tetragonal GaAuBa4 in P4/mmm was studied in r2SCAN+SOC, where its ΔEf equals -0.43 eV per atom.